Simulation summary

## ScZn₂SbO₆ (R3, No. 146)
r²SCAN results
nearest neighbours (Sb–O): 1.98 Å
nearest neighbours (Zn–O): 1.99 Å
nearest neighbours (Sc–O): 2.07 Å

## Co21Ga2B6 (Fm-3m), at 300 K
r²SCAN results
frequency below which heat is carried in 100 nm grains (50%): 71 cm-1
frequency below which heat is carried in 100 nm grains (90%): 211 cm-1

## Gd3MnGaS7 (P63), at 600 K
r²SCAN results
cubic forces at classical thermal displacements percent of harmonic: 25
four phonon percent of heat carrying phonons scattering: 9
tunnelling percent of conductivity: 26

## SnFe₃Ge (R3̄m, No. 166)
r²SCAN results
mean on site force constant (Fe): 131 N/m
mean on site force constant (Sn): 142 N/m
mean on site force constant (Ge): 129 N/m